DFT results

As measured, ZnSe (F-43m) has a defect level above the valence band of 0.44 eV (for Cr, single donor (0/+)), a defect level above the valence band of 2.24 eV (for Cr, single acceptor (0/-), optical value) and a defect level above the valence band of 2.26 eV (for Cr, acceptor (-/0), substitutional on cation site). With r²SCAN with HSE06 band edges, we obtain for the Cr_Zn defect in zinc selenide (remark: less sure for a partly filled d or f shell; the host's gap may be too narrow; this method missed its lab check) a transition level ε(+1/0) measured from the VBM of 0.82 eV, a transition level ε(+1/0) measured down from the CBM of 1.60 eV, a transition level ε(0/-1) measured from the VBM of 2.03 eV and a transition level ε(0/-1) measured down from the CBM of 0.39 eV. Calculations on Al on Se's site in free-standing monolayer 2H-WSe2 with dielectric-dependent range-separated hybrid r²SCAN (remark: such values missed their lab check) yield a transition level ε(-1/-2) measured from the VBM of 2.71 eV, a transition level ε(-1/-2) measured down from the CBM of -0.13 eV and a vacuum-aligned ε(-1/-2) of -3.06 eV. With hybrid DFT (HSE06), we obtain for the As_Cd defect in wurtzite cadmium sulfide (remark: a charge may not be stable) a transition level ε(+3/+2) measured from the VBM of 0.32 eV, a transition level ε(+3/+2) measured down from the CBM of 1.91 eV, a transition level ε(+2/+1) measured from the VBM of 0.33 eV and a transition level ε(+2/+1) measured down from the CBM of 1.89 eV. With rev-vdW-DF2, we obtain for an adatom of S on the S face on free-standing monolayer MoSSe (Janus 2H) (remark: such values missed their lab check) a transition level ε(+1/0) measured from the VBM of -0.28 eV, a transition level ε(+1/0) measured down from the CBM of 1.90 eV and a vacuum-aligned ε(+1/0) of -6.15 eV.